DFT results

WC run on ordered Si0.5Ge0.5 [R-3m], -1.5% equibiaxial strain in (0001) finished: energy relative to the unstrained structure = 6.115 meV/atom, average in-plane stress (tensile positive) = -3.080 GPa
DFT (r2SCAN) run on NaLiZrSe3 [C2/m], +1.6% biaxial strain in the (001) plane finished: energy relative to the unstrained structure = 3.363 meV/atom, average in-plane stress (tensile positive) = 1.467 GPa